Computed values

one Al adatom on strained Cu(111) (ε_xx = ε_yy = +1.5%) by transition-state theory on PBEsol with r²SCAN+rVV10's prefactor (remark: not checked against measurements; only a scale, as the barrier is under 3 kT) -> hopping rate per path in the easiest direction at 25 °C 4.2e+11 s⁻¹, hopping rate per path in the easiest direction at 100 °C 6.1e+11 s⁻¹, hopping rate per path in the easiest direction at 250 °C 9.2e+11 s⁻¹, hopping rate per path in the easiest direction at 400 °C 1.2e+12 s⁻¹
single adatom of Ru on Mo(110) with one quarter of its top-layer sites taken by Ta by transition-state theory on RPBE with r²SCAN+rVV10's prefactor (remark: not checked against measurements; the added element's arrangement is assumed) -> hopping rate per path in the easiest direction at 25 °C 0.025 s⁻¹, hopping rate per path in the easiest direction at 100 °C 15 s⁻¹, hopping rate per path in the easiest direction at 250 °C 23000 s⁻¹, hopping rate per path in the easiest direction at 400 °C 1.4e+06 s⁻¹
Mo monomer on a monolayer of Rh strained pseudomorphically to Ru(0001) by transition-state theory on PBEsol with r²SCAN+rVV10's prefactor (remark: not checked against measurements; the added element's arrangement is assumed) -> hopping rate per path in the easiest direction at 25 °C 3800 s⁻¹, hopping rate per path in the easiest direction at 100 °C 240000 s⁻¹, hopping rate per path in the easiest direction at 250 °C 2.8e+07 s⁻¹, hopping rate per path in the easiest direction at 400 °C 3.8e+08 s⁻¹
single adsorbed W atom on W(110) surface-alloyed with Pt to 25% of the top layer by transition-state theory on RPBE with r²SCAN+rVV10's prefactor (remark: not checked against measurements; the added element's arrangement is assumed) -> hopping rate per path in the easiest direction at 25 °C 3.6e-12 s⁻¹, hopping rate per path in the easiest direction at 100 °C 2.2e-07 s⁻¹, hopping rate per path in the easiest direction at 250 °C 0.063 s⁻¹, hopping rate per path in the easiest direction at 400 °C 67 s⁻¹